DFT results

formula, symmetry, case, theory, density of states N(E) averaged over approximately EF ± 0.4 eV [states/eV per atom]
rhombohedral Ta-W-Mo compound Ta3W2Mo3, "R-3m, rhombohedral", "niobium incorporated on the tantalum sublattice, 1 in 12", v2-sregTM, 0.563